Within r²SCAN+rVV10, cubic YMg(110) deposited on rock-salt HgPo(110) (remark: the work of separation and contact potential missed their lab checks) is found to have a contact potential of -0.66 eV. LaYCo in Immm, orthorhombic was studied in r2SCAN meta-GGA, where its density equals 5.84 g/cm³. Within r2SCAN meta-GGA, TiAuZn₄ in P6/mmm, hexagonal is found to have a field gradient Vzz (Au) of -21.0 ×10²¹ V/m² and a field gradient's asymmetry (Au) of 0.01. Within r2SCAN meta-GGA, MgHgZnF₆ in P3̄1c, trigonal is found to have a field gradient Vzz (Hg) of -0.62 ×10²¹ V/m² and a field gradient's asymmetry (Hg) of 0.00. Within r²SCAN + SOC, Ti8Mo2Fe in C2/m is found to have a magnetic anisotropy constant of 0.056 MJ/m³, a magnetic anisotropy energy of 0.021 meV per magnetic atom, a magnetic anisotropy field of 0.65 T, a magnetic hardness parameter of 1.24 and a bound on the energy product of 9 kJ/m³. cubic Laves phase CuBe₂ was studied in r2SCAN meta-GGA, where its lowest plasmon equals 18.21 eV. the Ta₃Ca–SiO₂ interface was studied in r2SCAN meta-GGA (remark: a learned potential made the glass; the effective work function missed its lab check), where its unrelaxed work of separation equals 1.970 J/m². Within r2SCAN meta-GGA, the 197Au nuclear gamma resonance (NGR) spectrum of Ca₂AuGe₃ in Fddd, orthorhombic is found to have a quadrupole splitting (Au) of 2.86 mm/s, a field gradient Vzz (Au) of 27.0 ×10²¹ V/m² and a field gradient's asymmetry (Au) of 0.01. The 193Ir Mössbauer spectrum of Ta4Rh5Ir in P-1 was studied in r2SCAN meta-GGA, where its quadrupole splitting (Ir) equals 0.65 mm/s, its field gradient Vzz (Ir) equals 3.83 ×10²¹ V/m² and its field gradient's asymmetry (Ir) equals 0.80. The 197Au nuclear gamma resonance (NGR) spectrum of Cu₆AuSi in P6̄m2, hexagonal was studied in r2SCAN meta-GGA, where its quadrupole splitting (Au) equals -0.02 mm/s, its field gradient Vzz (Au) equals -0.156 ×10²¹ V/m² and its field gradient's asymmetry (Au) equals 0.00. The 193Ir nuclear gamma resonance (NGR) spectrum of Zr₂IrAu in Amm2, orthorhombic was studied in r2SCAN meta-GGA, where its quadrupole splitting (Ir) equals 3.51 mm/s, its field gradient Vzz (Ir) equals 21.7 ×10²¹ V/m² and its field gradient's asymmetry (Ir) equals 0.54. Within HSE06 + SOC, mobile holes (h⁺) in Cs₂PbO₃ in Cmcm, orthorhombic is found to have a highest power factor over relaxation time (300 K) of 18 ×10¹⁰ W/(m K² s) and a highest power factor over relaxation time (600 K) of 19 ×10¹⁰ W/(m K² s). SrTa2Ir2 in I4/mmm was studied in r2SCAN meta-GGA, where its field gradient Vzz (Ir) equals -26.3 ×10²¹ V/m², its field gradient's asymmetry (Ir) equals 0.00, its quadrupole coupling size (Ir) equals 519 MHz and its highest NQR line (Ir) equals 259 MHz. Hf5TiFe4 in P4/mmm was studied in r2SCAN meta-GGA, where its net spin moment (with spin-orbit coupling) equals 0.36 μB per formula unit. Within r²SCAN+rVV10 and r²SCAN, Pd(O₂)F₂ in P1̄, triclinic is found to have an electron polaron mass of 3.5 m_e and a hole polaron mass of 8.4 m_e. VRh₄Ge₂ in R3̄m, rhombohedral was studied in r²SCAN + SOC, where its orbital moments (spins along [0.50 1 −0.26], V) equals 0.000 μB and its orbital moments (spins along a, V) equals -0.012 μB. Within HSE06 with a spin-orbit shift, GaTe/PbI₂ bilayer is found to have a computed lower sheet's gap of 2.450 eV and a computed upper sheet's gap of 2.105 eV. MnNi₁₅Al₄ in P4/mmm, tetragonal was studied in r²SCAN + SOC, where its orbital moments (spins along c, Mn) equals 0.012 μB and its orbital moments (spins along a, Mn) equals 0.013 μB. VPd₂Au in Pmmm, orthorhombic was studied in r²SCAN + SOC, where its orbital moments (spins along b, V) equals -0.015 μB, its orbital moments (spins along b, Au) equals 0.017 μB and its orbital moments (spins along c, V) equals 0.010 μB. Within r²SCAN + SOC, Ti₂NbIn₂ in C2/m, monoclinic is found to have a magnetic anisotropy constant of 0.14 MJ/m³ and a magnetic anisotropy energy of 0.042 meV per magnetic atom. Within r²SCAN+U, EuAg₅ in P6/mmm, hexagonal is found to have a Curie temperature of 37 K, a mean field temperature of 40 K, a Curie Weiss temperature of 40 K and a magnon bandwidth of 3.5 meV. BaIr₂Al₉ in P6/mmm, hexagonal was studied in r2SCAN meta-GGA, where its field gradient Vzz (Ir) equals -10.1 ×10²¹ V/m² and its field gradient's asymmetry (Ir) equals 0.00. Within r²SCAN+rVV10 with HSE06 band edges, the tetragonal Sr₄P₂O(001)/eulytite-type Bi₄Ge₃O₁₂(100) interface (remark: this method missed its lab check) is found to have a conduction offset (film less substrate) of 0.09 eV. Within r²SCAN + SOC, MnCl₂·H₂O in Pnma, orthorhombic is found to have an orbital moments (spins along b, Mn) of 0.003 μB and an orbital moments (spins along a, Mn) of 0.004 μB.